DFT results

With r²SCAN+rVV10, we obtain for tetragonal Zn₃TeO₄Se₂ (space group P4mm, #99) a ρ of 5.28 g/cm^3, a formation energy ΔEcp relative to the most competing phases of 275 meV per atom, a cohesive energy of 3.35 eV atom⁻¹ and a total DOS at the Fermi energy of 0.25 per eV per atom.
With DFT-r2SCAN, we obtain for tetragonal Mn₂Al₅ intermetallic (space group P4/mbm, #127) a ρ of 3.88 g/cm^3, a formation energy ΔEcp relative to the most competing phases of 58 meV per atom, a cohesive energy of 3.67 eV atom⁻¹ and a total DOS at the Fermi energy of 0.26 per eV per atom.
Calculations on monoclinic CaBeC₂O₆ (space group Pc, #7) with G0W0 from r²SCAN yield a calculated minimum direct gap minus fundamental gap from G0W0, excluding exciton binding of 0.00 eV.
Calculations on monoclinic gallium zirconium nitride (GaZr₃N₅) (space group P2/m, #10) with DFT-r2SCAN yield a ρ of 5.65 g/cm^3 and a cohesive energy of 6.27 eV atom⁻¹.